{"compound": "BaZnBiAs", "space_group": "I4/mmm", "system": "(102) surface", "method": "r2SCAN+rVV10", "surface energy γ [J m-2]": 0.67}
{"compound": "double perovskite Ca2InTaO6", "method": "DFT-HSE06", "calculated band gap [eV]": 5.69}
{"compound": "Ag3Zn", "space_group": "Cmce", "method": "DFT-r2SCAN", "theoretical density [g/cc]": 9.81, "formation energy with respect to competing phases [meV/atom]": 14, "cohesive energy (E_coh) [eV/atom]": 2.53, "N(E_F) [per eV per atom]": 0.20}
{"compound": "Cs2MnCl5", "space_group": "P4/mmm", "method": "r2SCAN+U+rVV10", "theoretical density [g/cc]": 3.20, "formation energy with respect to competing phases [meV/atom]": 4}
{"compound": "TiRhAs", "space_group": "Pnma", "method": "DFT-r2SCAN", "formation energy of the most stable exchange antisite pair [eV]": 2.27}
{"compound": "CuGa3As2Te2", "space_group": "P-4m2", "system": "silver interstitial", "method": "a hydrogen-like model (on r2SCAN+rVV10's band mass)", "remark": "a hydrogen-like estimate", "defect donor level below the conduction band edge [eV]": 0.01, "depth of the deepest CTL from the closest band edge [eV]": 0.01}
{"compound": "NaCrF4", "space_group": "P21/c", "method": "r2SCAN+U", "site magnetic moment (max.) [μB]": 2.35, "saturation magnetisation μ_0M_s [T]": 0.00, "energy of the lowest non-ferromagnetic order relative to the ferromagnetic state [meV per magnetic atom]": -3}
{"compound": "Hg2GeTe4", "space_group": "I-4", "method": "r2SCAN+rVV10", "bulk modulus B [GPa]": 33}